DFT results

Crystal; Space group; System; experimental value; Method; Remark; Result
InMnSn; P4/nmm, No. 129; -; -; r2SCAN; -; lowest optical phonon at the zone centre (negative if imaginary) 62.78 cm⁻¹
rhombohedral BFO; R3c, No. 161; -2% isotropic strain within the (0001) plane; -; MACE-MPA-0 (machine-learned potential); -; lowest optical phonon at the zone centre (negative if imaginary) 88.02 cm⁻¹
In2Al3As3Sb2; Imm2, No. 44; -; -; PET-OMat-S (machine-learned potential); without LO-TO splitting; highest zone-center phonon 338 cm-1
Sc2HfCdC; P4/mmm, No. 123; in the Sc2HfInC lattice; -; OFR2; -; calculated band gap 0.00 eV
diniobium nitride; Pnnm, No. 58; -; Nb2N (phase not stated): formation enthalpy -248.6 kJ/mol, or -0.8589 eV/atom (298 K); HSE06; doubtful: it includes the strain energy of another functional's geometry; formation energy -1.01 eV/atom
NbHfB2; Amm2, No. 38; in the NbWB2 lattice; -; LDA; -; "density of states within about 0.2 eV of the Fermi level 0.384 states/eV per atom; mean Fermi velocity 4.836 10⁵ m/s"
YZrCu2Ga2; P-6m2; -; -; optB88-vdW; -; density of states within about 0.2 eV of the Fermi level 0.763 states/eV per atom
CdI2-type titanium ditelluride; -; shear strain of +3% between the [1-100] and [11-20] directions; -; r2SCAN+D3(BJ); -; lowest optical phonon at the zone centre (negative if imaginary) 103.1 cm⁻¹